First-principles data

PBEsol predicts that a thin (100)-oriented layer of bismuth arsenide (≈11 Å thick, As → P substitution at the outermost As sites) has a work function of 4.45 eV. PBE predicts that ZrTaCN(11-20) surface in P3m1, #156 (slab thickness = 9.4 Å) has a work function of 3.67 eV. HSE06 gives a thin (101)-oriented layer of silver(II) oxide (approximately 8 Å thick) (remark: doubtful: this k-mesh is coarse for a metal) a work function of 5.70 eV. PBE gives hafnium nickel tin half-Heusler(110) surface (slab thickness = 6.5 Å) a work function of 4.29 eV.